beta-Ga2O3 in C2/m, Ca_Ga-N_O associate, charge +3, spin 1/2, on the O site with 3 Ga at a mean 1.91 Å and the Ga site with 6 O at a mean 2.00 Å, about C1 symmetry, nucleus: Ca with 5 O at 2.13 to 2.33 Å, part of the defect, 3.39 Å from the atom with the most spin | HSE06 (remark: the isotropic part lacks core polarization) | ⁴³Ca hyperfine tensor eigenvalue of smallest absolute value -0.02 MHz | intermediate-magnitude principal value of the ⁴³Ca hyperfine tensor -0.03 MHz | Ca-43 hyperfine principal value with the largest modulus -0.69 MHz
wurtzite AlN, Ca_Al-Ge_Al associate, charge +1, spin 1/2, about C1 symmetry, nucleus: Ca with 5 N at 2.17 to 2.90 Å, part of the defect, 2.21 Å from the atom with the most spin | HSE06 (remark: the isotropic part lacks core polarization) | ⁴³Ca hyperfine tensor eigenvalue of smallest absolute value -11.2 MHz | intermediate-magnitude principal value of the ⁴³Ca hyperfine tensor -11.2 MHz | Ca-43 hyperfine principal value with the largest modulus -36.1 MHz